LAK on r2SCAN geometries gives an In atom (bonded to 5 O; to 6 O without the defect; 2.43 Å from the defect) at an O vacancy holding two H (charge 0; as two H on metals; the missing O was bonded to 3 In and 1 Ga; nearest metals Ga at 1.9 Å, In at 2.3 Å, In at 2.4 Å, In at 2.8 Å and In at 3.6 Å) in amorphous InGaZnO4 of low density (5.53 g/cm³) (remark: such values missed their lab check, which had only other elements; a learned potential made the glass; includes a lasting rearrangement of the glass) a ¹¹⁵In C_Q of -260 MHz.